At the HSE06 level, Ti5Mg2N8 in C2/m shows a calculated bandgap energy of 1.2 eV.
At the G0W0 with spin-orbit coupling level, BeZnS2 in I-42d shows a calculated bandgap energy of 4.7 eV.
According to HSE06, Sn3Sb2Te3 in R3m has a calculated bandgap energy of 0.3 eV.
According to HSE06, La2TiO5 in P21/c has a calculated bandgap energy of 4.4 eV.
According to HSE06, ZnBe2SeS2 in Cmc21 has a calculated bandgap energy of 4.1 eV.
At the r²SCANh level, ordered AlSb0.25As0.75 in P-43m shows a calculated bandgap energy of 1.5 eV.
According to r²SCAN+rVV10, Bi4NiMo in P2_12_12 has a calculated bandgap energy of 0.0 eV.
At the r²SCAN+rVV10 level, Os2La5Si2Sb2O3Br in P4mm shows a calculated bandgap energy of 0.0 eV.
At the HSE06 level, Ir3In3As4 in Im-3m shows a calculated bandgap energy of 0.0 eV.
According to GW (G0W0@HSE06), InTaRu2 in Fm-3m (start: HSE06) has a calculated bandgap energy of 0.1 eV.
At the HSE06 level, Be31CdTe32 in P-43m shows a calculated bandgap energy of 2.7 eV.
At the HSE06 level, W3LaSrNaO12 in I-4 shows a calculated bandgap energy of 4.5 eV.
According to HSE06, Ac2Se3 in Pnma has a calculated bandgap energy of 1.7 eV.
According to r²SCAN, Al2HgLi2S5 in C2 has a calculated bandgap energy of 2.8 eV.
According to HSE06, alpha-Ga2O3 in R-3c has a calculated bandgap energy of 4.6 eV. Experiment gives it a band gap of 5.1 eV (α, corundum).
According to r²SCAN, Ir2TiGe in Fm-3m has a calculated bandgap energy of 0.0 eV.